Calculated properties

formula  theory  remark  result
amorphous aluminum hafnium oxynitride (Hf/(Al+Hf) = 0.21, N/(N+O) = 0.46)  r2SCAN+rVV10  a learned potential made the glass  specific heat capacity in the harmonic approximation at 500 K 0.615 J g⁻¹ K⁻¹; specific heat capacity in the harmonic approximation at 600 K 0.647 J g⁻¹ K⁻¹
amorphous Ga₀.₃Ge₀.₃W₀.₂Zn₀.₂O₁.₈₅  r2SCAN+rVV10  a learned potential made the glass  specific heat capacity in the harmonic approximation at 500 K 0.507 J g⁻¹ K⁻¹; specific heat capacity in the harmonic approximation at 600 K 0.526 J g⁻¹ K⁻¹
amorphous Si75Al25 oxynitride with 49% N  r2SCAN+rVV10  a learned potential made the glass  specific heat capacity in the harmonic approximation at 500 K 0.972 J g⁻¹ K⁻¹; specific heat capacity in the harmonic approximation at 600 K 1.04 J g⁻¹ K⁻¹
amorphous zirconium magnesium lanthanum oxynitride (Mg/(Zr+Mg+La) = 0.29, La/(Zr+Mg+La) = 0.14, N/(N+O) = 0.5)  r2SCAN+rVV10  a learned potential made the glass  specific heat capacity in the harmonic approximation at 100 K 0.180 J g⁻¹ K⁻¹; specific heat capacity in the harmonic approximation at 150 K 0.279 J g⁻¹ K⁻¹; specific heat capacity in the harmonic approximation at 200 K 0.356 J g⁻¹ K⁻¹; specific heat capacity in the harmonic approximation at 250 K 0.412 J g⁻¹ K⁻¹; specific heat capacity in the harmonic approximation at 300 K 0.451 J g⁻¹ K⁻¹; specific heat capacity in the harmonic approximation at 400 K 0.501 J g⁻¹ K⁻¹
amorphous Ge36Si17As16Te31  r2SCAN+rVV10  a learned potential made the glass  specific heat capacity in the harmonic approximation at 100 K 0.199 J g⁻¹ K⁻¹; specific heat capacity in the harmonic approximation at 150 K 0.240 J g⁻¹ K⁻¹; specific heat capacity in the harmonic approximation at 200 K 0.262 J g⁻¹ K⁻¹; specific heat capacity in the harmonic approximation at 250 K 0.275 J g⁻¹ K⁻¹; specific heat capacity in the harmonic approximation at 300 K 0.282 J g⁻¹ K⁻¹; specific heat capacity in the harmonic approximation at 400 K 0.291 J g⁻¹ K⁻¹
amorphous silicon-hydrogen (79 at.% Si and 21 at.% H, density 2.302 g/cm³)  r2SCAN+rVV10  a learned potential made the glass  specific heat capacity in the harmonic approximation at 500 K 0.933 J g⁻¹ K⁻¹; specific heat capacity in the harmonic approximation at 600 K 0.970 J g⁻¹ K⁻¹
amorphous Se-As (10 at.% As, balance Se)  r2SCAN+rVV10  a learned potential made the glass  specific heat capacity in the harmonic approximation at 100 K 0.230 J g⁻¹ K⁻¹; specific heat capacity in the harmonic approximation at 150 K 0.269 J g⁻¹ K⁻¹; specific heat capacity in the harmonic approximation at 200 K 0.287 J g⁻¹ K⁻¹; specific heat capacity in the harmonic approximation at 250 K 0.297 J g⁻¹ K⁻¹; specific heat capacity in the harmonic approximation at 300 K 0.303 J g⁻¹ K⁻¹; specific heat capacity in the harmonic approximation at 400 K 0.309 J g⁻¹ K⁻¹
amorphous B₀.₇Si₀.₃O₁.₆₅  r2SCAN+rVV10  a learned potential made the glass  specific heat capacity in the harmonic approximation at 100 K 0.321 J g⁻¹ K⁻¹; specific heat capacity in the harmonic approximation at 150 K 0.468 J g⁻¹ K⁻¹; specific heat capacity in the harmonic approximation at 200 K 0.601 J g⁻¹ K⁻¹; specific heat capacity in the harmonic approximation at 250 K 0.720 J g⁻¹ K⁻¹; specific heat capacity in the harmonic approximation at 300 K 0.826 J g⁻¹ K⁻¹; specific heat capacity in the harmonic approximation at 400 K 0.998 J g⁻¹ K⁻¹
amorphous Co₀.₆₃B₀.₂₄Nb₀.₁₃  r2SCAN meta-GGA  a learned potential made the glass  specific heat capacity in the harmonic approximation at 500 K 0.451 J g⁻¹ K⁻¹; specific heat capacity in the harmonic approximation at 600 K 0.460 J g⁻¹ K⁻¹
amorphous Hf66Ta17Zr17 oxide  r2SCAN+rVV10  a learned potential made the glass  specific heat capacity in the harmonic approximation at 100 K 0.123 J g⁻¹ K⁻¹; specific heat capacity in the harmonic approximation at 150 K 0.184 J g⁻¹ K⁻¹; specific heat capacity in the harmonic approximation at 200 K 0.231 J g⁻¹ K⁻¹; specific heat capacity in the harmonic approximation at 250 K 0.267 J g⁻¹ K⁻¹; specific heat capacity in the harmonic approximation at 300 K 0.293 J g⁻¹ K⁻¹; specific heat capacity in the harmonic approximation at 400 K 0.327 J g⁻¹ K⁻¹
amorphous Ge₀.₈₇Si₀.₁₃Ox  r2SCAN+rVV10  a learned potential made the glass  specific heat capacity in the harmonic approximation at 100 K 0.227 J g⁻¹ K⁻¹; specific heat capacity in the harmonic approximation at 150 K 0.327 J g⁻¹ K⁻¹; specific heat capacity in the harmonic approximation at 200 K 0.405 J g⁻¹ K⁻¹; specific heat capacity in the harmonic approximation at 250 K 0.468 J g⁻¹ K⁻¹; specific heat capacity in the harmonic approximation at 300 K 0.519 J g⁻¹ K⁻¹; specific heat capacity in the harmonic approximation at 400 K 0.592 J g⁻¹ K⁻¹
amorphous Zr₀.₅₇Hf₀.₃₃Nb₀.₁O₂.₀₅  r2SCAN+rVV10  a learned potential made the glass  specific heat capacity in the harmonic approximation at 500 K 0.444 J g⁻¹ K⁻¹; specific heat capacity in the harmonic approximation at 600 K 0.459 J g⁻¹ K⁻¹
amorphous Ge17S50Te33  r2SCAN+rVV10  a learned potential made the glass  specific heat capacity in the harmonic approximation at 100 K 0.218 J g⁻¹ K⁻¹; specific heat capacity in the harmonic approximation at 150 K 0.267 J g⁻¹ K⁻¹; specific heat capacity in the harmonic approximation at 200 K 0.296 J g⁻¹ K⁻¹; specific heat capacity in the harmonic approximation at 250 K 0.313 J g⁻¹ K⁻¹; specific heat capacity in the harmonic approximation at 300 K 0.324 J g⁻¹ K⁻¹; specific heat capacity in the harmonic approximation at 400 K 0.336 J g⁻¹ K⁻¹
amorphous Te₀.₃₈Se₀.₃₁Sb₀.₁₉Ge₀.₁₂  r2SCAN+rVV10  a learned potential made the glass  specific heat capacity in the harmonic approximation at 100 K 0.185 J g⁻¹ K⁻¹; specific heat capacity in the harmonic approximation at 150 K 0.210 J g⁻¹ K⁻¹; specific heat capacity in the harmonic approximation at 200 K 0.221 J g⁻¹ K⁻¹; specific heat capacity in the harmonic approximation at 250 K 0.226 J g⁻¹ K⁻¹; specific heat capacity in the harmonic approximation at 300 K 0.230 J g⁻¹ K⁻¹; specific heat capacity in the harmonic approximation at 400 K 0.233 J g⁻¹ K⁻¹
amorphous Y₀.₆₄Hf₀.₃₆O₁.₆₈  r2SCAN+rVV10  a learned potential made the glass  specific heat capacity in the harmonic approximation at 500 K 0.411 J g⁻¹ K⁻¹; specific heat capacity in the harmonic approximation at 600 K 0.423 J g⁻¹ K⁻¹
amorphous hafnium zirconium oxynitride (Zr/(Hf+Zr) = 0.41, N/(N+O) = 0.27)  r2SCAN+rVV10  a learned potential made the glass  specific heat capacity in the harmonic approximation at 100 K 0.127 J g⁻¹ K⁻¹; specific heat capacity in the harmonic approximation at 150 K 0.191 J g⁻¹ K⁻¹; specific heat capacity in the harmonic approximation at 200 K 0.242 J g⁻¹ K⁻¹; specific heat capacity in the harmonic approximation at 250 K 0.279 J g⁻¹ K⁻¹; specific heat capacity in the harmonic approximation at 300 K 0.307 J g⁻¹ K⁻¹; specific heat capacity in the harmonic approximation at 400 K 0.342 J g⁻¹ K⁻¹
amorphous Ta52Ti21Ge20Hf7 oxide  r2SCAN+rVV10  a learned potential made the glass  specific heat capacity in the harmonic approximation at 500 K 0.424 J g⁻¹ K⁻¹; specific heat capacity in the harmonic approximation at 600 K 0.440 J g⁻¹ K⁻¹
amorphous Sn₀.₃₇In₀.₃₁Si₀.₂₃Hf₀.₀₉O₁.₈₅  r2SCAN+rVV10  a learned potential made the glass  specific heat capacity in the harmonic approximation at 100 K 0.163 J g⁻¹ K⁻¹; specific heat capacity in the harmonic approximation at 150 K 0.243 J g⁻¹ K⁻¹; specific heat capacity in the harmonic approximation at 200 K 0.305 J g⁻¹ K⁻¹; specific heat capacity in the harmonic approximation at 250 K 0.353 J g⁻¹ K⁻¹; specific heat capacity in the harmonic approximation at 300 K 0.390 J g⁻¹ K⁻¹; specific heat capacity in the harmonic approximation at 400 K 0.439 J g⁻¹ K⁻¹
amorphous Si61Ti30Nb9 oxide  r2SCAN+rVV10  a learned potential made the glass  specific heat capacity in the harmonic approximation at 100 K 0.258 J g⁻¹ K⁻¹; specific heat capacity in the harmonic approximation at 150 K 0.394 J g⁻¹ K⁻¹; specific heat capacity in the harmonic approximation at 200 K 0.506 J g⁻¹ K⁻¹; specific heat capacity in the harmonic approximation at 250 K 0.597 J g⁻¹ K⁻¹; specific heat capacity in the harmonic approximation at 300 K 0.671 J g⁻¹ K⁻¹; specific heat capacity in the harmonic approximation at 400 K 0.781 J g⁻¹ K⁻¹
amorphous Hf₀.₅₄Y₀.₄₆O₁.₇₇  r2SCAN+rVV10  a learned potential made the glass  specific heat capacity in the harmonic approximation at 500 K 0.377 J g⁻¹ K⁻¹; specific heat capacity in the harmonic approximation at 600 K 0.388 J g⁻¹ K⁻¹
amorphous SnInOx (Sn:In = 56:44)  r2SCAN+rVV10  a learned potential made the glass  specific heat capacity in the harmonic approximation at 500 K 0.429 J g⁻¹ K⁻¹; specific heat capacity in the harmonic approximation at 600 K 0.442 J g⁻¹ K⁻¹
amorphous silicon calcium oxynitride (Ca/(Si+Ca) = 0.37, N/(N+O) = 0.52)  r2SCAN+rVV10  a learned potential made the glass  specific heat capacity in the harmonic approximation at 500 K 0.902 J g⁻¹ K⁻¹; specific heat capacity in the harmonic approximation at 600 K 0.953 J g⁻¹ K⁻¹
amorphous S₀.₈₂As₀.₁₈  r2SCAN+rVV10  a learned potential made the glass  specific heat capacity in the harmonic approximation at 500 K 0.598 J g⁻¹ K⁻¹; specific heat capacity in the harmonic approximation at 600 K 0.607 J g⁻¹ K⁻¹
amorphous Zn66In29Si5 oxide  r2SCAN+rVV10  a learned potential made the glass  specific heat capacity in the harmonic approximation at 500 K 0.514 J g⁻¹ K⁻¹; specific heat capacity in the harmonic approximation at 600 K 0.528 J g⁻¹ K⁻¹
amorphous Co₀.₇₇P₀.₁₈B₀.₀₅  r2SCAN meta-GGA  a learned potential made the glass  specific heat capacity in the harmonic approximation at 500 K 0.463 J g⁻¹ K⁻¹; specific heat capacity in the harmonic approximation at 600 K 0.469 J g⁻¹ K⁻¹
amorphous TeO₂-Li₂O (molar ratio 80:20)  r2SCAN+rVV10  a learned potential made the glass  specific heat capacity in the harmonic approximation at 500 K 0.504 J g⁻¹ K⁻¹; specific heat capacity in the harmonic approximation at 600 K 0.519 J g⁻¹ K⁻¹
amorphous Ni52Ir39Ta9  r2SCAN meta-GGA  a learned potential made the glass; some cells are partly ordered  specific heat capacity in the harmonic approximation at 100 K 0.130 J g⁻¹ K⁻¹; specific heat capacity in the harmonic approximation at 150 K 0.164 J g⁻¹ K⁻¹; specific heat capacity in the harmonic approximation at 200 K 0.179 J g⁻¹ K⁻¹; specific heat capacity in the harmonic approximation at 250 K 0.188 J g⁻¹ K⁻¹; specific heat capacity in the harmonic approximation at 300 K 0.193 J g⁻¹ K⁻¹; specific heat capacity in the harmonic approximation at 400 K 0.198 J g⁻¹ K⁻¹
amorphous Hf58Ta30Si12 oxide  r2SCAN+rVV10  a learned potential made the glass  specific heat capacity in the harmonic approximation at 100 K 0.124 J g⁻¹ K⁻¹; specific heat capacity in the harmonic approximation at 150 K 0.183 J g⁻¹ K⁻¹; specific heat capacity in the harmonic approximation at 200 K 0.229 J g⁻¹ K⁻¹; specific heat capacity in the harmonic approximation at 250 K 0.265 J g⁻¹ K⁻¹; specific heat capacity in the harmonic approximation at 300 K 0.292 J g⁻¹ K⁻¹; specific heat capacity in the harmonic approximation at 400 K 0.329 J g⁻¹ K⁻¹
amorphous S₀.₂₈Te₀.₂₆Sb₀.₂₄Se₀.₂₂  r2SCAN+rVV10  a learned potential made the glass  specific heat capacity in the harmonic approximation at 500 K 0.276 J g⁻¹ K⁻¹; specific heat capacity in the harmonic approximation at 600 K 0.277 J g⁻¹ K⁻¹
amorphous In56Al24Zn20 oxide  r2SCAN+rVV10  a learned potential made the glass  specific heat capacity in the harmonic approximation at 500 K 0.504 J g⁻¹ K⁻¹; specific heat capacity in the harmonic approximation at 600 K 0.521 J g⁻¹ K⁻¹
amorphous As29Ag22Ge19Se30  r2SCAN+rVV10  a learned potential made the glass  specific heat capacity in the harmonic approximation at 500 K 0.296 J g⁻¹ K⁻¹; specific heat capacity in the harmonic approximation at 600 K 0.297 J g⁻¹ K⁻¹
amorphous Se₀.₅₄Ge₀.₂₃Sb₀.₂₃  r2SCAN+rVV10  a learned potential made the glass  specific heat capacity in the harmonic approximation at 100 K 0.208 J g⁻¹ K⁻¹; specific heat capacity in the harmonic approximation at 150 K 0.243 J g⁻¹ K⁻¹; specific heat capacity in the harmonic approximation at 200 K 0.260 J g⁻¹ K⁻¹; specific heat capacity in the harmonic approximation at 250 K 0.268 J g⁻¹ K⁻¹; specific heat capacity in the harmonic approximation at 300 K 0.273 J g⁻¹ K⁻¹; specific heat capacity in the harmonic approximation at 400 K 0.279 J g⁻¹ K⁻¹